Simulation summary

## AlNi [Pm3̄m, no. 221], vacancy-assisted Sn migration, starting from Sn_Ni + V_Ni, lowest-energy pair with Sn moved to the Al site
r²SCAN results
remark: not checked against measurements; the host rearranges differently round the pair and the lone vacancy
impurity–vacancy binding energy (positive if attractive): 0.72 eV

## Ta2N [P-31m], Y migration by the vacancy mechanism, on Ta's site, paired with a vacancy of Ta
PBEsol on r2SCAN geometries results
remark: not checked against measurements
impurity–vacancy binding energy (positive if attractive): 0.11 eV

## Ta2C [P-3m1], Ti migration by the vacancy mechanism, on Ta's site, paired with a vacancy of Ta
r²SCAN results
remark: not checked against measurements
impurity–vacancy binding energy (positive if attractive): 0.06 eV

## Al₃Ru₂ [I4/mmm, no. 139], vacancy-assisted Mo migration, substituting for Ru, as a complex with a vacant Ru site
optB86b-vdW on r2SCAN geometries results
remark: not checked against measurements
impurity–vacancy binding energy (positive if attractive): 0.26 eV

## RuSi [Pm3̄m, no. 221], vacancy-assisted Mn migration, substituting for Si, as a complex with a vacant Si site
r²SCAN results
remark: not checked against measurements; may not be converged with the cell's size
impurity–vacancy binding energy (positive if attractive): -0.18 eV

## WC [P-6m2], Pt migration by the vacancy mechanism, on W's site, paired with a vacancy of W
RPBE on r2SCAN geometries results
remark: not checked against measurements
impurity–vacancy binding energy (positive if attractive): 0.92 eV

## TaN [P-62m], Bi migration by the vacancy mechanism, on Ta's site, paired with a vacancy of Ta
PBEsol on r2SCAN geometries results
remark: not checked against measurements; may not be converged with the cell's size
impurity–vacancy binding energy (positive if attractive): 0.11 eV